[HSE06-D3(BJ)//r²SCAN+rVV10 with a CCSD(T) cluster correction] α-cristobalite SiO2(101) with 4.9 single silanols per nm², etch step (*O)3SiF + HF(g) → (*O)2SiF2 + *OH (HF breaking the Si-O back bond; biaxially strained by +2%), 1.70 nm² cell (remark: r2SCAN+rVV10 missed its lab check on barriers; a higher saddle may lie on the way): activation barrier (from the adsorbed state) = 1.77 eV, transition-state energy (relative to the separated reactants) = 1.06 eV, reverse barrier = 1.09 eV
[HSE06-D3(BJ)//r²SCAN+rVV10] Ge(100)-(2×1):F with one F per dimer atom, etch step (*Ge)GeF3 + H2O(g) → *GeH + GeF3(OH)(g) (H2O breaking the last Ge-Ge back bond; once the site has reacted with 2 F2), periodic slab with a lateral area of 1.28 nm² (remark: r2SCAN+rVV10 missed its lab check on barriers; a barrierless path may exist; a higher saddle may lie on the way; other bonds change too; the saddle covers only a later part of the step): activation barrier (from the adsorbed state) = 1.48 eV, transition-state energy (relative to the separated reactants) = 0.66 eV